DFT results

When neutral hydrogen in an interstitial position in Ti3TaAl4 (C2/m, #12) (32-site supercell) is calculated with r2SCAN, the largest shift of a host atom is 0.065 Å. When Fe2Pd8Au (100) (C2/m, #12) (13.2 Å thin film) is calculated with HSE06, the calculated band gap is 0.00 eV. When LiSr2RuO6 (100) (I4/m, #87) (10.9 Å thin film) is calculated with HSE06 (remark: doubtful), the calculated band gap is 0.73 eV. We ran HSE06 on neutral interstitial oxygen in lead zirconate (Imma, #74) (30-site supercell) and found that its calculated widest gap near the Fermi level is 1.435 eV, its calculated gap between filled and empty levels is 1.429 eV, its net spin moment of the cell is 2 μB and its largest spin moment on one atom is 1.220 μB.